Simulation summary

r2SCAN run on amorphous InGaZnO4 of low density (5.24 g/cm³), Ga atom (neighbours O at 1.80, 1.83, 1.85 and 1.86 Å; nearest metal In at 2.98 Å; 4.4 Å from the defect) at an O vacancy (charge +1; the missing O was bonded to 2 Ga and 1 Zn; nearest metals Ga at 1.8 Å, Zn at 2.1 Å, Ga at 2.7 Å, Zn at 3.1 Å and Zn at 3.6 Å) (remark: a learned potential made the glass; this form is never the stable one in HSE06) finished: l = 0 component of the spin population in the atom's PAW augmentation sphere = 0.003 electrons, p-orbital spin population in the atom's PAW sphere = 0.003 electrons, d component of the site-projected spin magnetisation (PAW sphere) = 0.001 electrons